Computed values

At the mBEEF level, D4-ordered AgSbTe<sub>2</sub> (remark: doubtful: it includes the strain energy of another functional's geometry) shows a formation enthalpy of -0.10 eV per atom. When AgSbTe2 (Fm-3m) is measured, the formation enthalpy is -44.5 kJ/mol, or -0.115 eV/atom (298 K, EMF).
According to r2SCAN+D3(BJ)-ATM, LaO<sub>6</sub>Sc<sub>2</sub>Y (Pmn2<sub>1</sub>) has a formation enthalpy of -3.89 eV per atom.
According to DFT-LDA, C<sub>2</sub>PSnTi<sub>4</sub> (P-6m2) (remark: doubtful: it includes the strain energy of another functional's geometry) has a formation enthalpy of -0.97 eV per atom.
At the DFT-LDA level, TaRh2 (Cmcm) (remark: doubtful: it includes the strain energy of another functional's geometry) shows a formation enthalpy of -0.54 eV per atom.
According to r2SCAN meta-GGA, tetragonal ErIr₂Si₂ (I4/mmm) has a formation enthalpy of -1.24 eV per atom.
According to MACE-MPA-0+D3(BJ) (machine-learned potential), Hg4SrZn3O8 (R-3m) has a formation enthalpy of -1.13 eV per atom.
At the SevenNet-l3i5 (machine-learned potential) level, Zn2AlGa3Se4S4 (P222) shows a formation enthalpy of -0.74 eV per atom.
At the r2SCAN meta-GGA level, InLaMg<sub>2</sub>Si (I4mm) shows a formation enthalpy of -0.45 eV per atom.
According to r2SCAN+rVV10, AlGeSc (I4/mmm) (remark: doubtful: it includes the strain energy of another functional's geometry) has a formation enthalpy of -0.65 eV per atom.
At the PET-MAD-S 1.6 (machine-learned potential) level, HgIn4P4S (R3m) shows a formation enthalpy of -0.36 eV per atom.
According to GGA-PBEsol, MoS<sub>10</sub>Ta<sub>4</sub> (R3m) (remark: doubtful: it includes the strain energy of another functional's geometry) has a formation enthalpy of -1.17 eV per atom.
At the PET-OMat-S (machine-learned potential) level, BS<sub>2</sub>SeY<sub>4</sub> (Cmmm) shows a formation enthalpy of -1.62 eV per atom.